Simulation summary

lone Pt adatom on stepped Al(111) at the B step (triangular microfacet); GGA-PBEsol (remark: the adatom is metastable, as it's lower once it enters or rearranges the surface); energy change on moving from the terrace to the foot of the step: -1.175 eV
one Sn adatom at the A step of Os(0001), the step with a square microfacet; RPBE; energy change on moving from the terrace to the foot of the step: -1.050 eV
isolated hafnium adatom at an A step on Hf(0001); r2SCAN+rVV10 (remark: the slab's magnetism may be an artefact); energy change on moving from the terrace to the foot of the step: -1.060 eV
lone Au adatom on stepped Mg(0001) at the B step (triangular microfacet); r2SCAN+rVV10 (remark: the adatom is metastable, as it's lower once it enters or rearranges the surface); energy change on moving from the terrace to the foot of the step: -0.835 eV